Computed values

* TlAu2P2 (Cmcm, no. 63): r²SCAN+rVV10 average volume per atom 20.9 Å³ per atom
* NbSnS4 (P-3m1, no. 164): r²SCAN hyperbolic bandwidth 0.00 eV, chroma C* 5, lightness index L* 56, redness (a*) -3, CIELAB b* 4, lowest principal plasma energy 0.14 eV
* TeSe2 (C2, no. 5): r²SCAN with independent particles and optB86b-vdW's gap, where absorption reaches 1 per μm photon energy at which the absorption coefficient reaches 1 μm⁻¹ 0.43 eV
* AlOBr (Pmmn, no. 59): an optimally tuned hybrid (PBE-based) optimally tuned short-range exact-exchange fraction 47.1 %, quadratic spread of the Wannier function used to tune the functional 1.65 Å²
* dolomite-type BaSnB2O6: r²SCAN ε_∞ (r2SCAN) 3.05
* GaCsOI2 (Pbcm, no. 57): HSE calculated smallest valence-to-conduction band separation at the same k-point 3.90 eV
* AlNaI4 (P2_12_12_1, no. 19): r²SCAN+rVV10 pressure coefficient of the mean refractive index 90.79 10⁻³ per GPa, maximum stress-optic coefficient 42.07 per TPa, maximum acousto-optic figure of merit M_2 for longitudinal waves 158.1 10⁻¹⁵ s³/kg, Brillouin figure (n⁷p²/ρv)_max 818.1 10⁻⁹ m² s/kg
* CaMg3Te4 (R-3m): r²SCAN+rVV10 formation enthalpy -1.22 eV atom⁻¹
* HfCs2Cl4F2 (C2/m, no. 12): HSE calculated smallest valence-to-conduction band separation at the same k-point 5.71 eV
* Pt4VBa3 (I-43m, no. 217), wavelength: 633, thickness: 10: r²SCAN chroma C* 2, solar absorptivity of a planar surface 60 %, luminous transmittance in daylight (10 nm film) 25 %, hyperbolic bandwidth 0.00 eV, variation of reflectance R with polarisation at 633 nm 1 points
* LaKTe2 (R-3m, no. 166): r²SCAN+rVV10 pressure coefficient of the mean refractive index 29.41 10⁻³ per GPa, maximum stress-optic coefficient 16.1 per TPa, maximum acousto-optic figure of merit M_2 for longitudinal waves 31.76 10⁻¹⁵ s³/kg, Brillouin figure (n⁷p²/ρv)_max 641.5 10⁻⁹ m² s/kg
* Bi2O2S (Pnnm, no. 58): an optimally tuned hybrid (PBE-based, with a spin-orbit correction) calculated E_g,dir − E_g,fund (OT hybrid functional) 0.40 eV